bare TiN(100) versus amorphous SiO2 with 4.1 OH per nm², initial uptake of trihydrido(trimethylamine)aluminium with no inhibitor, precursor pressure of 10 Pa by transition-state theory on optB88-vdW//r2SCAN+rVV10 (no better than guessing on published processes) (remark: r2SCAN+rVV10 missed its lab check on sticking probabilities; first steps on ideal surfaces, not a film's selectivity; one patch of a glass that a learned potential made; the slab has a lower form; this approach missed its lab check on selectivity; uptake on TiN(100) may be too high) => log10 of the uptake rate on TiN(100) over that on SiO2 (150 °C) 0.0, log10 of the uptake rate on TiN(100) over that on SiO2 (250 °C) 0.0